crystal & system & functional & remark & result \\
\hline
surface-bound SiCl$_3$N(CH$_3$)$_2$ on (10$\bar{1}$1)-oriented hexagonal MoSi$_2$ with silicon termination & - & rev-vdW-DF2 & this method missed its lab check & adsorption energy, with more negative values meaning stronger binding -0.66 eV; E$_f$ vs. CH$_4$(g), NH$_3$(g), SiH$_4$(g), HCl(g) and H$_2$(g) -1.75 eV \\
RhCl(PF3)2 adsorbed on Rh(211) & - & RPBE//rev-vdW-DF2 & the same calculation in rev-vdW-DF2 missed its lab check; a bond is so stretched that an adsorbate may be little more than its pieces; some starts fell apart, so it may be short-lived & adsorption energy, with more negative values meaning stronger binding -2.22 eV; formation energy relative to Rh(s), HCl(g), HF(g), PH$_3$(g) and H$_2$(g) -4.34 eV \\
HfCp2Cl2 adsorbed on amorphous HfO2 with 6.7 OH per nm² & coverage 0.84 per nm², intact & HSE06-D3//r²SCAN+rVV10 & not checked against measurements; one small patch, and a learned potential made the glass & E$_{ad}$ (negative values indicate attraction to the surface) -1.70 eV \\
SiMe2(NMe2)2 adsorbed on bare C54-TiSi2(001) & coverage 0.64 per nm², intact & rev-vdW-DF2 & not checked against measurements; the thin slab distorts; the surface is metastable, as it has a lower form & E$_{ad}$ (negative values indicate attraction to the surface) -1.22 eV \\